First-principles data

C$_8$H$_6$I$_4$ [P$\bar{1}$] / rVV10 / ΔE$_f$: -0.1 eV per atom
Mn$_2$CAs$_2$O$_2$ [C2/m] / PBEsol+DMFT / largest long-lived d-shell local moment in the paramagnetic state: 4.779 μB / largest instantaneous d-shell magnetic moment: 4.802 μB
Ce$_2$GeCl$_2$ [P$\bar{3}$m1], at 2 GPa / r²SCAN+D3(BJ) / net magnetic moment μ: 0.4 μB/atom
IrGe$_2$ [Fm$\bar{3}$m] / GGA-PBEsol / lowest zone-centre optic mode frequency (negative when imaginary): 169.9 1/cm
SnAu$_2$Bi$_2$ [P3m1] / r²SCAN / density of states N(E) averaged over approximately E$_F$ ± 0.2 eV: 0.524 states/eV per atom
L12 AgPt$_3$ [Pm$\bar{3}$m], -0.5% uniaxial strain along [110] / PET-OMAD-S (machine-learned potential) / energy difference ΔE with respect to the unstrained lattice: 0.217 meV per atom / σ (uniaxial, tension positive): -0.931 GPa
ZnPb$_3$SeTe$_3$ [P3m1] / GGA-PBEsol / calculated E$_g$ (direct): 1.043 eV
ZrAl2 [I41/amd] / PET-OMat-S (machine-learned potential) / average volume per atom: 18 Å3/atom